Calculated properties

CrBa2O5 [C2/m, monoclinic] was studied in DFT (r2SCAN), where its ρ_calc equals 4.65 g/cm³, its energy above the convex hull of competing phases equals 8 meV atom⁻¹ and its atomization energy per atom equals 5.34 eV/atom. ordered Hf0.5Zr0.5O2 [P2_1/c, monoclinic] was studied in r2SCAN+rVV10, where its elongation of the crystal's equilibrium form equals 1.17, its flatness of the equilibrium crystal habit equals 1.005, its proportion of the equilibrium particle surface occupied by the dominant facet type equals 29 %, its average surface energy of the equilibrium crystal shape equals 1.66 J/m2, its energy of formation for a particle 5 nanometres in size equals -3.602 eV/atom and its sphericity of the equilibrium crystal shape equals 0.94. K3SbSeS3 [Cmc2_1, orthorhombic] was studied in hybrid DFT (HSE06), where its computed direct gap Eg^dir equals 3.00 eV and its bandgap calculated with spin–orbit coupling (SOC) equals 2.97 eV. Experiment gives BeO (P63mc) a band gap of 10.6 eV. Within hybrid DFT (HSE06), zinc-blende beryllium oxide is found to have a computed direct gap Eg^dir of 9.47 eV. A (0001)-oriented surface of Zn3Zr [P6_3/mmc, hexagonal] was studied in DFT (r2SCAN), where its E_surf equals 1.6 J/m2. ordered CuGa0.5Al0.5Se2 [I-4, tetragonal] was studied in a search for surface states (r2SCAN) (remark: may differ on a face or cut of like energy), where its computed extension of empty surface states into the gap from the conduction band edge equals 0.00 eV, its computed energy by which filled surface states extend into the bandgap equals 0.00 eV and its computed total extent of surface states into the band gap equals 0.00 eV. Within DFT (r2SCAN), Y5NiS4 [C2/m] is found to have a cell volume per atom of 21 Å³/atom. Within r2SCAN+U, molybdenum dioxide [Pnma, orthorhombic] is found to have a bulk modulus K of 179 GPa. Within DFT (r2SCAN), Ta6BaO16 [Amm2, orthorhombic] is found to have a ρ_calc of 8.14 g/cm³, an energy above the convex hull of competing phases of 7 meV atom⁻¹ and an atomization energy per atom of 7.30 eV/atom. Within DFT (r2SCAN), a (010)-oriented surface of Be2AsN3 [Cmc2_1, orthorhombic] is found to have an E_surf of 1.7 J/m2. Within DFT (PBEsol), PdNiSi2 [P2_1/m, monoclinic] is found to have an elastic shear modulus of 71 GPa and an elastic modulus of 188 GPa. Within hybrid DFT (HSE06), ordered Hf0.75Ti0.25O2 [I-42m, tetragonal] is found to have a high-frequency dielectric constant of 4.65, a lowest Γ-point optical vibrational wavenumber of 60 cm-1 and a maximum zone-center phonon frequency with LO-TO splitting of 804 cm-1. A (11-20)-oriented surface of Al4CdP4Se [R3m, rhombohedral] was studied in band alignment in G0W0 (on r2SCAN's bands), where its E_vac − E_VBM (G0W0, lowest-energy surface) equals 6.60 eV and its G0W0 electron affinity of the most stable surface equals 3.94 eV. barium metatantalate [P-31m, trigonal] was studied in hybrid DFT (HSE06), where its E_f equals -3.1 eV/atom. Within DFT (r2SCAN), Al8In [I4/mmm, tetragonal] is found to have an elastic shear modulus of 28 GPa and an elastic modulus of 76 GPa. Within hybrid DFT (HSE06), BeAg2SiTe4 [I-4, tetragonal] (carriers: electrons) is found to have a HSE06 minimum same-k energy spacing from the lowest conduction band to the next near the conduction band minimum (up to 5 eV) of 0.30 eV.